## gallium nitride, Sb$_{N}$, charge +2, spin 1, about C1 symmetry, nucleus: Ga with 3 N at 1.89 to 1.90 Å and 1 Sb at 2.51 Å, 2.51 Å from the atom with the most spin
HSE results
remark: the ground state is unsure; the isotropic part lacks core polarization
⁶⁹Ga A-tensor eigenvalue of least magnitude: -21.6 MHz
middle principal value of A(⁶⁹Ga) by magnitude: -79.3 MHz
largest-magnitude principal value of the ⁶⁹Ga hyperfine tensor: -79.3 MHz

## β-gallium oxide, N$_{O}$-V$_{Ga}$, charge -1, spin 1/2, on the Ga site with 4 O at a mean 1.84 Å and the O site with 3 Ga at a mean 1.87 Å, about C1 symmetry, nucleus: Ga with 3 O at 1.83 to 1.88 Å and 1 N at 1.93 Å, 1.93 Å from the atom with the most spin
HSE results
remark: this charge is never the stable one; the isotropic part lacks core polarization
⁶⁹Ga A-tensor eigenvalue of least magnitude: -97.2 MHz
middle principal value of A(⁶⁹Ga) by magnitude: -112 MHz
largest-magnitude principal value of the ⁶⁹Ga hyperfine tensor: -118 MHz